First-principles data

Task: estimate the HSE06 hybrid DFT result for Tc at the Ti position (Tc<sub>Ti</sub>) in rutile titanium dioxide (net spin moment: 3 μB for charge 0, 2 μB for charge -1) (remark: depends on the cell's size; from an extrapolated curve; such barriers missed their lab check, and real ones can be far lower).
Answer: classical electron-capture energy barrier from the crossing of the configuration-coordinate curves, initial charge 0 0.04 eV and non-radiative electron-capture barrier by Marcus theory, starting from charge state 0 0.05 eV